Simulation summary

compound & space group & case & theory & E$_{vac}$ − E$_{CBM}$ [eV] \\
\hline
Si3C2Ge & C2221 & (110) surface, 13.6 Å film & PW91 & 4.19 \\